DFT results

We ran r2SCAN+rVV10 on a Ti atom (in C8H20N2Ti; bonded to 2 N, and to 2 O of the surface) of the adsorbed product of the step O-H* + O-Ti(NEt2)3* → (O)2Ti(NEt2)2* + HNEt2 (earlier: Ti(NEt2)4 binds at O-H and loses NEt2 as HNEt2) on hydroxylated anatase TiO2(001), with 4.7 terminal OH per nm² (coverage 0.78 per nm²) (remark: the real surface's full reconstruction is left out; the product may have lower forms) and found that its Ti-N bond length (min) is 1.88 angstrom, its maximum Ti–N bond length is 1.96 angstrom, its Ti–O bond length to the surface is 1.81 angstrom and its height z (z = 0 at the top heavy atom of the adsorbate-free surface) is 1.1 angstrom.
When a surface Ti atom (bonded to 5 N, and to Cl of the adsorbate; 0.1 Å below the adsorbate-free surface's top heavy atom; one of 3 alike) beside reacted SiMeCl3 (split into CH3Cl2Si (on Ti) and Cl (on Ti)) on clean (100)-oriented TiN surface (surface coverage 0.86 nm⁻²) is calculated with r2SCAN+rVV10 (remark: other products may be lower), the Ti-N bond length (min) is 2.06 angstrom, the maximum Ti–N bond length is 2.12 angstrom and the Ti–Cl(ads) bond length is 2.67 angstrom.